Calculated properties

1. fluorinated β-Ga2O3(010) with 11.6×10¹⁴ F/cm², reaction Ga(SCH3)* + F* + CH3SH(g) → Ga(SCH3)2* + HF(g) at a top Ga atom (originally bonded to 3 F and 2 O), 1.37 nm² slab cell: r2SCAN+rVV10 (remark: not checked against measurements; a state may be metastable; the surface is metastable, as it has a lower form) reaction energy of the ligand's uptake -0.12 eV
2. β-ZrF4(-111), reaction Zr(OCH3)* + F* + CH3OH(g) → Zr(OCH3)2* + HF(g) at a top Zr atom (originally bonded to 6 F), 1.80 nm² cell: RPBE//r2SCAN+rVV10 (remark: not checked against measurements) reaction energy of the ligand's uptake 0.75 eV
3. (001) surface of SnF4, reaction Sn(py)* + pyridine(g) → Sn(py)2* (py = pyridine) at a top Sn atom (originally bonded to 6 F), 1.65 nm² slab cell: ωB97M-V//r2SCAN+rVV10 (remark: not checked against measurements; a state may be metastable) reaction energy of the ligand's uptake -0.77 eV
4. F-terminated m-HfO2(-111) (18.3 F nm⁻²), reaction Hf* + F* + CH3COOH(g) → Hf(CH3COO)* + HF(g) at a top Hf atom (originally bonded to already come out onto the surface, 6.3 Å from its site, and has 6 F), reconstructed surface, 1.31 nm² cell: r2SCAN+rVV10 (remark: not checked against measurements; a state may be metastable; the surface has many rebuilt forms, and lower ones may exist; the surface is metastable, as it has a lower form) reaction energy of the ligand's uptake -0.32 eV
5. bare rutile SnO2(110), reaction Sn(CH3COO)* + CH3COOH(g) → Sn(CH3COO)2* + H* (on O) at a top Sn atom (originally bonded to 5 O), 1.29 nm² cell: ωB97M-V//r2SCAN+rVV10 (remark: not checked against measurements; a state may be metastable; sensitive to the slab's thickness) reaction energy of the ligand's uptake -0.92 eV
6. (100) ScF3 at the fivefold site, reaction Sc(HCOO)* + F* + HCOOH(g) → Sc(HCOO)2* + HF(g) at a top Sc atom (originally bonded to 5 F), 1.62 nm² slab cell: HSE06-D3(BJ)//r2SCAN+rVV10 (remark: not checked against measurements; a state may be metastable) reaction energy of the ligand's uptake -0.07 eV
7. (100) surface of HfF4, reaction Hf(NH3)* + NH3(g) → Hf(NH3)2* at a top Hf atom (originally bonded to 6 F), 1.52 nm² slab cell: r2SCAN+rVV10 (remark: not checked against measurements) reaction energy of the ligand's uptake -1.21 eV
8. fluorinated w-ZnO(10-10) (11.9 F/nm²), reaction Zn* + F* + HNMe2(g) → Zn(NMe2)* + HF(g) at a top Zn atom (originally bonded to 4 F and 1 O), 1.34 nm² slab cell: rev-vdW-DF2//r2SCAN+rVV10 (remark: not checked against measurements; the surface is metastable, as it has a lower form) reaction energy of the ligand's uptake -0.01 eV